Relaxed structures from a DFT study of P on As's site in Al4Sb3As (P-43m)

They can include metastable forms and reference structures, such as a clean host or a free molecule. Learned potentials proposed many of the starting structures, and made any amorphous part.

A periodic cell (Al24As5PSb18), relaxed in r2SCAN+rVV10:
48
Lattice="-6.0351 -6.0351 6.0351 -6.0351 6.0351 6.0351 -6.0351 0 -12.0703" pbc="T T T"
Al -7.487 1.461 -7.486
Sb -9.063 -3.03 -6.038
As -6.04 0.006 -6.036
Sb -9.067 3.039 -6.046
Al -10.661 -4.626 -4.636
Al -7.486 -1.453 -4.595
Al -4.583 1.448 -4.584
Al -10.62 1.455 -4.595
Sb -12.067 -3.031 -3.039
Sb -6.032 -3.015 -3.022
Sb -9.05 0.002 -3.023
Sb -3.004 0.004 -3.007
Sb -12.071 3.041 -3.041
Al -10.62 -1.455 -1.46
Al -13.516 1.462 -1.467
Al -10.623 4.595 -1.451
Al -4.588 -1.441 -1.446
Al -7.479 1.449 -1.444
Sb -9.051 -3.02 -0.004
As -12.071 0.003 -0.02
As -6.034 0.006 0.011
Sb -9.051 3.024 -0.002
Al -13.514 -1.444 1.437
Al -1.401 -1.397 1.395
Al -10.624 1.448 1.436
Al -7.478 4.595 1.443
Al -7.481 -1.455 1.451
Al -4.584 1.461 1.457
Sb -12.07 -3.015 3.014
Sb -6.037 -3.032 3.028
Sb -15.099 0.002 2.996
Sb -9.052 0.003 3.011
Sb -3.001 -0.003 3.001
Sb -6.033 3.039 3.029
Al -7.439 -4.628 4.627
Al -10.613 -1.452 4.585
Al -4.579 -1.448 4.579
Al -13.519 1.447 4.576
Al -7.48 1.453 4.584
P -6.033 -6.027 6.03
Sb -9.038 -3.031 6.028
As -12.062 0.006 6.027
As -6.031 0.003 6.029
Sb -9.037 3.038 6.033
Al -7.482 -1.449 7.478
Al -10.612 1.459 7.476
Sb -9.061 -0.005 9.055
Al -10.665 -1.395 10.663

A periodic cell (Al24As5PSb18, charge +2), relaxed in r2SCAN+rVV10:
48
Lattice="-6.0351 -6.0351 6.0351 -6.0351 6.0351 6.0351 -6.0351 0 -12.0703" pbc="T T T"
Sb -9.027 -0.053 -8.994
Al -7.465 1.487 -7.447
Sb -9.101 -3 -6.071
As -6.074 0.003 -6
Sb -9.112 2.993 -6.031
Al -10.628 -4.607 -4.63
Al -13.516 -1.409 -4.555
Al -7.619 -1.363 -4.595
Al -10.681 1.46 -4.548
Al -4.741 1.516 -4.5
Sb -12.116 -3.059 -3.068
Sb -2.968 0.08 -3.09
Sb -12.167 3.049 -3.053
Sb -6.264 -3.02 -3.011
Sb -9.168 -0.002 -2.941
Sb -6.27 2.773 -2.743
Al -4.388 -1.741 -1.76
Al -10.707 4.58 -1.454
Al -7.637 -4.595 -1.362
Al -10.749 -1.498 -1.448
Al -16.655 -1.384 -1.404
Al -13.561 1.428 -1.437
Al -7.647 1.041 -0.988
As -3.403 0.028 -0.073
P -18.019 0.072 -0.06
As -12.185 -0.08 0.05
Sb -9.206 2.987 0.047
Sb -9.172 -2.982 0.069
Al -7.629 -1.021 1.056
Al -1.377 -1.309 1.297
Al -7.506 4.523 1.365
Al -10.798 1.434 1.483
Al -13.585 -1.569 1.57
Al -4.367 1.72 1.697
Sb -6.199 -2.781 2.778
Sb -15.153 -0.015 3.034
Sb -9.191 -0.023 3.011
Sb -6.117 3.063 3.071
Al -7.347 -4.548 4.546
Al -10.79 -1.496 4.54
Al -4.69 -1.496 4.533
Al -7.502 1.329 4.528
Sb -9.022 -2.929 5.932
As -12.129 0.015 6.032
As -6.053 -0.01 6.026
Sb -9.019 2.947 6.043
Al -10.746 1.498 7.496
Sb -9.121 0.037 9.009

A periodic cell (Al24As5PSb18, charge +1, atomic moments summing to 0.4 μB), relaxed in r2SCAN+rVV10 with forces of up to 0.10 eV/Å left:
48
Lattice="-6.0351 -6.0351 6.0351 -6.0351 6.0351 6.0351 -6.0351 0 -12.0703" pbc="T T T"
Sb -9.008 -0.026 -8.93
Al -7.456 1.491 -7.405
Sb -9.11 -3.02 -6.059
As -12.047 -0.004 -6.04
As -6.058 0.003 -5.984
Sb -9.104 3.031 -6.019
Al -10.67 -4.618 -4.632
Al -13.501 -1.368 -4.552
Al -7.618 -1.376 -4.595
Al -10.673 1.491 -4.547
Al -4.696 1.494 -4.493
Sb -12.128 -3.048 -3.053
Sb -2.942 0.028 -3.134
Sb -12.195 3.068 -3.068
Sb -6.247 -3.013 -3.011
Sb -9.162 0.01 -2.956
Sb -6.226 2.776 -2.745
Al -4.402 -1.705 -1.72
Al -10.733 -1.491 -1.452
Al -10.713 4.568 -1.459
Al -7.631 -4.589 -1.378
Al -13.559 1.432 -1.436
Al -7.627 1.023 -0.997
As -3.633 -0.011 -0.045
Sb -9.189 2.975 0.02
Sb -9.163 -2.981 0.064
As -12.168 -0.069 0.053
Al -7.597 -1.027 1.04
Al -1.481 -1.295 1.283
Al -7.485 4.529 1.323
Al -10.778 1.452 1.488
Al -13.567 -1.553 1.584
Al -4.344 1.691 1.68
Sb -6.201 -2.796 2.79
Sb -15.167 -0.012 3.032
Sb -9.162 -0.021 2.985
Sb -6.108 3.05 3.04
Al -10.735 -1.489 4.541
Al -4.675 -1.504 4.534
Al -7.472 1.315 4.524
Al -7.44 -4.57 4.564
P -6.013 -5.97 5.976
Sb -8.991 -2.888 5.974
As -12.105 0.018 6.002
Sb -9.007 2.895 6.01
Al -10.736 1.5 7.489
Sb -9.133 0.036 9.033
Al -10.663 -1.389 10.664

A periodic cell (Al48As11PSb36), relaxed in r2SCAN+rVV10:
96
Lattice="6.0351 12.0703 6.0351 6.0351 6.0351 -12.0703 -6.0351 12.0703 -6.0351" pbc="T T T"
Al 1.447 16.657 -13.523
As -0.001 12.071 -12.07
Sb 3.016 15.088 -12.073
As 0 18.106 -12.074
Sb 3.017 21.124 -12.073
Al 4.586 10.619 -10.625
Al 1.447 13.52 -10.621
Al -1.448 16.658 -10.626
Al 4.587 16.658 -10.625
Al 1.447 19.553 -10.624
Al 4.589 22.694 -10.624
Sb 6.039 9.039 -9.07
Sb 3.018 12.069 -9.055
Sb -0.003 15.09 -9.052
Sb 6.037 15.092 -9.053
Sb 3.017 18.106 -9.052
Sb 6.038 21.125 -9.052
Sb 3.019 24.144 -9.054
Sb 6.03 27.172 -9.069
Al 4.587 7.484 -7.489
Al 1.445 10.623 -7.484
Al 7.483 10.615 -7.493
Al -1.453 13.519 -7.484
Al 4.588 13.519 -7.486
Al 1.445 16.66 -7.48
Al 7.487 16.66 -7.482
Al 4.587 19.556 -7.481
Al 1.449 22.695 -7.483
Al 7.49 22.688 -7.48
Al 4.59 25.597 -7.49
As 0.001 6.036 -6.037
Sb 3.019 9.054 -6.039
As -0.002 12.071 -6.036
As 6.042 12.071 -6.041
Sb -3.033 15.074 -6.031
Sb 3.019 15.09 -6.036
Sb 9.069 15.104 -6.032
As -0.005 18.106 -6.029
As 6.036 18.107 -6.035
Sb 3.015 21.124 -6.031
Sb 9.065 21.11 -6.041
Al 1.45 7.485 -4.588
Al -1.452 10.622 -4.59
Al 4.591 10.625 -4.591
Al -4.628 13.477 -4.628
Al 1.447 13.519 -4.589
Al 7.493 13.526 -4.592
Al -1.457 16.65 -4.588
Al 4.588 16.66 -4.587
Al 10.664 16.7 -4.63
Al 1.443 19.561 -4.577
Al 7.486 19.555 -4.587
Al 4.579 22.696 -4.581
Sb 3.017 6.033 -3.018
Sb -0.002 9.054 -3.021
Sb 6.035 9.055 -3.017
Sb -3.031 12.073 -3.032
Sb 3.019 12.071 -3.019
Sb -0.001 15.088 -3.018
Sb 6.039 15.089 -3.021
Sb 3.017 18.109 -3.017
Sb 9.066 18.102 -3.034
Sb 0.004 21.14 -3.002
Sb 6.033 21.124 -3.02
Sb 3.002 24.137 -3.005
Al -1.455 13.517 -1.455
Al 7.49 16.661 -1.456
Al 1.447 4.583 -1.449
Al -1.448 7.482 -1.449
Al 4.585 7.484 -1.447
Al 1.447 10.623 -1.45
Al 4.589 13.52 -1.449
Al 1.448 16.659 -1.447
Al -1.448 19.557 -1.449
Al 4.581 19.562 -1.446
Al 1.407 22.736 -1.406
P 0 0.001 0
As 0 6.033 -0.001
Sb 3.018 9.057 0.001
As 0.001 12.072 0
As 6.036 12.071 0.001
Sb 3.019 15.089 0.001
Sb 9.051 15.088 -0.003
As 0 18.107 0
Sb 3.002 21.137 -0.005
Al 1.446 7.484 1.446
Al 1.449 19.557 1.448
Al 4.588 10.625 1.451
Al 1.454 13.519 1.454
Al 7.483 13.521 1.45
Al 4.591 16.652 1.453
Sb 3.018 6.036 3.016
Sb 3.031 12.076 3.03
Sb 6.03 15.075 3.03
Sb 3.017 18.104 3.016
Al 4.627 13.478 4.628

A periodic cell (Al24As5PSb18), relaxed in HSE06:
48
Lattice="-6.0351 -6.0351 6.0351 -6.0351 6.0351 6.0351 -6.0351 0 -12.0703" pbc="T T T"
Al -7.491 1.463 -7.489
Sb -9.063 -3.029 -6.038
As -6.04 0.006 -6.036
Sb -9.067 3.039 -6.046
Al -10.657 -4.623 -4.633
Al -7.49 -1.456 -4.591
Al -10.617 1.457 -4.591
Al -4.58 1.45 -4.581
Sb -12.067 -3.031 -3.039
Sb -6.032 -3.015 -3.022
Sb -9.05 0.003 -3.023
Sb -3.004 0.004 -3.007
Sb -12.071 3.041 -3.041
Al -10.617 -1.458 -1.464
Al -13.52 1.464 -1.47
Al -10.62 4.592 -1.454
Al -4.585 -1.444 -1.449
Al -7.483 1.452 -1.448
Sb -9.051 -3.02 -0.004
As -12.071 0.003 -0.02
As -6.034 0.006 0.011
Sb -9.051 3.025 -0.002
Al -13.517 -1.447 1.44
Al -1.405 -1.4 1.398
Al -10.621 1.451 1.44
Al -7.481 4.592 1.447
Al -7.484 -1.458 1.454
Al -4.581 1.464 1.461
Sb -12.07 -3.015 3.014
Sb -6.037 -3.032 3.028
Sb -15.099 0.003 2.996
Sb -9.052 0.004 3.011
Sb -3.001 -0.003 3.001
Sb -6.032 3.039 3.029
Al -7.443 -4.625 4.624
Al -10.61 -1.455 4.582
Al -4.576 -1.451 4.575
Al -13.523 1.45 4.572
Al -7.484 1.456 4.581
P -6.033 -6.027 6.03
Sb -9.038 -3.031 6.028
As -12.062 0.006 6.027
As -6.031 0.003 6.028
Sb -9.037 3.039 6.033
Al -7.486 -1.452 7.481
Al -10.609 1.462 7.48
Sb -9.061 -0.004 9.055
Al -10.662 -1.398 10.659

A periodic cell (Al24As5PSb18, charge +2), relaxed in HSE06:
48
Lattice="-6.0351 -6.0351 6.0351 -6.0351 6.0351 6.0351 -6.0351 0 -12.0703" pbc="T T T"
Sb -9.03 -0.062 -9.01
Al -7.475 1.489 -7.451
Sb -9.101 -2.995 -6.074
As -6.083 0.005 -6.001
Sb -9.112 2.995 -6.024
Al -10.622 -4.6 -4.626
Al -13.52 -1.42 -4.557
Al -7.625 -1.365 -4.591
Al -10.681 1.458 -4.55
Al -4.746 1.516 -4.495
Sb -12.115 -3.057 -3.062
Sb -2.969 0.087 -3.071
Sb -6.268 -3.03 -3.018
Sb -12.156 3.044 -3.043
Sb -9.168 0.004 -2.943
Sb -6.274 2.774 -2.745
Al -4.394 -1.75 -1.77
Al -7.643 -4.592 -1.363
Al -10.739 -1.497 -1.446
Al -16.646 -1.388 -1.408
Al -13.566 1.432 -1.439
Al -10.702 4.58 -1.45
Al -7.653 1.046 -0.996
As -3.385 0.024 -0.074
P -18.008 0.069 -0.057
As -12.182 -0.075 0.048
Sb -9.2 2.987 0.044
Sb -9.175 -2.987 0.077
Al -7.641 -1.027 1.054
Al -1.355 -1.318 1.307
Al -7.512 4.52 1.373
Al -10.787 1.435 1.483
Al -13.582 -1.569 1.571
Al -4.359 1.735 1.708
Sb -6.208 -2.775 2.772
Sb -15.152 -0.018 3.032
Sb -9.19 -0.033 3.01
Sb -6.117 3.07 3.076
Al -7.325 -4.545 4.542
Al -10.795 -1.501 4.539
Al -4.695 -1.5 4.528
Al -7.512 1.339 4.523
Sb -9.022 -2.946 5.919
As -12.136 0.015 6.036
As -6.064 -0.01 6.021
Sb -9.025 2.967 6.051
Al -10.752 1.504 7.5
Sb -9.121 0.038 9.003

A periodic cell (Al24As5PSb18, charge +1, net moment 1 μB), relaxed in HSE06:
48
Lattice="-6.0351 -6.0351 6.0351 -6.0351 6.0351 6.0351 -6.0351 0 -12.0703" pbc="T T T"
Sb -9.007 -0.03 -8.94
Al -7.463 1.494 -7.408
Sb -9.114 -3.016 -6.059
As -12.056 -0.004 -6.044
As -6.063 0.003 -5.984
Sb -9.11 3.028 -6.014
Al -10.664 -4.616 -4.627
Al -13.508 -1.377 -4.554
Al -7.623 -1.38 -4.591
Al -10.675 1.487 -4.545
Al -4.702 1.497 -4.489
Sb -12.128 -3.048 -3.054
Sb -2.942 0.038 -3.12
Sb -12.191 3.062 -3.059
Sb -6.248 -3.017 -3.014
Sb -9.161 0.011 -2.954
Sb -6.235 2.778 -2.746
Al -4.401 -1.712 -1.725
Al -10.728 -1.493 -1.45
Al -10.71 4.567 -1.458
Al -7.634 -4.584 -1.378
Al -16.691 -1.39 -1.41
Al -13.564 1.435 -1.434
Al -7.633 1.029 -1.003
As -3.624 -0.018 -0.043
Sb -9.18 2.98 0.016
Sb -9.163 -2.981 0.071
As -12.164 -0.065 0.054
Al -7.605 -1.033 1.04
Al -1.464 -1.303 1.294
Al -7.489 4.526 1.336
Al -10.766 1.456 1.486
Al -13.565 -1.558 1.581
Al -4.338 1.699 1.681
Sb -6.208 -2.79 2.783
Sb -15.16 -0.017 3.033
Sb -9.163 -0.032 2.983
Sb -6.104 3.051 3.044
Al -10.741 -1.495 4.54
Al -4.679 -1.506 4.528
Al -7.48 1.321 4.517
Al -7.418 -4.559 4.553
P -6.008 -5.971 5.977
Sb -8.989 -2.9 5.959
As -12.112 0.016 6.006
Sb -9.008 2.906 6.018
Al -10.741 1.506 7.492
Sb -9.133 0.042 9.028

A periodic cell (Al24As5PSb18), relaxed in DD-RSH-CAM:
48
Lattice="-6.0351 -6.0351 6.0351 -6.0351 6.0351 6.0351 -6.0351 0 -12.0703" pbc="T T T"
Al -7.49 1.463 -7.489
Sb -9.063 -3.029 -6.038
As -6.04 0.006 -6.036
Sb -9.067 3.039 -6.046
Al -10.658 -4.624 -4.633
Al -7.489 -1.455 -4.592
Al -4.581 1.449 -4.581
Al -10.617 1.456 -4.592
Sb -12.067 -3.03 -3.039
Sb -6.032 -3.015 -3.022
Sb -9.05 0.003 -3.023
Sb -3.004 0.004 -3.007
Sb -12.071 3.041 -3.041
Al -10.617 -1.457 -1.463
Al -13.519 1.464 -1.47
Al -10.621 4.592 -1.453
Al -4.585 -1.443 -1.449
Al -7.482 1.451 -1.447
Sb -9.051 -3.02 -0.004
As -12.071 0.003 -0.02
As -6.034 0.006 0.011
Sb -9.051 3.025 -0.002
Al -13.517 -1.447 1.44
Al -1.404 -1.4 1.397
Al -10.622 1.45 1.439
Al -7.48 4.593 1.446
Al -7.484 -1.457 1.453
Al -4.582 1.463 1.46
Sb -12.07 -3.015 3.014
Sb -6.037 -3.032 3.028
Sb -15.099 0.003 2.996
Sb -9.052 0.003 3.011
Sb -3.001 -0.003 3.001
Sb -6.032 3.039 3.029
Al -7.442 -4.626 4.624
Al -10.61 -1.454 4.582
Al -4.577 -1.451 4.576
Al -13.522 1.449 4.573
Al -7.483 1.455 4.582
P -6.033 -6.027 6.03
Sb -9.038 -3.031 6.028
As -12.062 0.006 6.027
As -6.031 0.003 6.028
Sb -9.037 3.039 6.033
Al -7.485 -1.451 7.481
Al -10.61 1.461 7.479
Sb -9.061 -0.004 9.055
Al -10.662 -1.397 10.66

A periodic cell (Al24As5PSb18, charge +2), relaxed in DD-RSH-CAM:
48
Lattice="-6.0351 -6.0351 6.0351 -6.0351 6.0351 6.0351 -6.0351 0 -12.0703" pbc="T T T"
Sb -9.032 -0.063 -9.009
Al -7.475 1.487 -7.452
Sb -9.099 -2.995 -6.075
As -6.081 0.006 -6.001
Sb -9.112 2.994 -6.025
Al -10.623 -4.601 -4.629
Al -13.52 -1.419 -4.559
Al -7.624 -1.362 -4.591
Al -10.682 1.457 -4.55
Al -4.746 1.516 -4.494
Sb -12.115 -3.057 -3.064
Sb -2.968 0.088 -3.073
Sb -6.271 -3.029 -3.018
Sb -12.158 3.046 -3.045
Sb -9.165 0.007 -2.939
Sb -6.278 2.772 -2.743
Al -4.399 -1.746 -1.766
Al -7.643 -4.592 -1.361
Al -10.739 -1.498 -1.445
Al -16.648 -1.386 -1.407
Al -13.564 1.43 -1.438
Al -10.703 4.581 -1.45
Al -7.642 1.045 -0.992
As -3.386 0.024 -0.074
P -18.008 0.07 -0.057
As -12.181 -0.077 0.049
Sb -9.199 2.985 0.042
Sb -9.171 -2.984 0.082
Al -7.629 -1.024 1.052
Al -1.356 -1.315 1.303
Al -7.511 4.521 1.371
Al -10.788 1.434 1.483
Al -13.58 -1.57 1.571
Al -4.365 1.732 1.703
Sb -6.214 -2.775 2.772
Sb -15.152 -0.018 3.032
Sb -9.188 -0.037 3.008
Sb -6.119 3.07 3.077
Al -7.325 -4.548 4.545
Al -10.797 -1.501 4.538
Al -4.698 -1.501 4.527
Al -7.512 1.336 4.524
Sb -9.023 -2.944 5.917
As -12.135 0.015 6.036
As -6.062 -0.01 6.021
Sb -9.025 2.965 6.051
Al -10.754 1.505 7.5
Sb -9.122 0.039 9.002

A periodic cell (Al24As5PSb18, charge +1, net moment 1 μB), relaxed in DD-RSH-CAM:
48
Lattice="-6.0351 -6.0351 6.0351 -6.0351 6.0351 6.0351 -6.0351 0 -12.0703" pbc="T T T"
Sb -9.009 -0.031 -8.939
Al -7.461 1.493 -7.407
Sb -9.113 -3.017 -6.06
As -12.053 -0.004 -6.044
As -6.061 0.003 -5.983
Sb -9.11 3.029 -6.015
Al -10.665 -4.618 -4.63
Al -13.508 -1.374 -4.555
Al -7.623 -1.377 -4.592
Al -10.675 1.487 -4.544
Al -4.702 1.498 -4.487
Sb -12.128 -3.049 -3.055
Sb -2.942 0.037 -3.121
Sb -12.194 3.064 -3.061
Sb -6.252 -3.017 -3.015
Sb -9.158 0.014 -2.95
Sb -6.239 2.777 -2.744
Al -4.407 -1.709 -1.722
Al -10.711 4.567 -1.457
Al -7.634 -4.584 -1.375
Al -10.728 -1.494 -1.45
Al -16.694 -1.387 -1.408
Al -13.562 1.433 -1.434
Al -7.622 1.027 -1
As -3.627 -0.017 -0.043
Sb -9.178 2.977 0.013
Sb -9.159 -2.978 0.077
As -12.163 -0.066 0.055
Al -7.593 -1.03 1.038
Al -1.466 -1.3 1.29
Al -7.488 4.526 1.333
Al -10.767 1.455 1.486
Al -13.564 -1.559 1.581
Al -4.343 1.698 1.679
Sb -6.215 -2.791 2.783
Sb -15.16 -0.016 3.032
Sb -9.16 -0.036 2.98
Sb -6.107 3.052 3.046
Al -10.742 -1.495 4.539
Al -4.68 -1.508 4.527
Al -7.478 1.318 4.518
Al -7.418 -4.562 4.556
P -6.008 -5.971 5.978
Sb -8.99 -2.899 5.959
As -12.11 0.017 6.005
Sb -9.008 2.905 6.016
Al -10.743 1.508 7.491
Sb -9.134 0.043 9.027
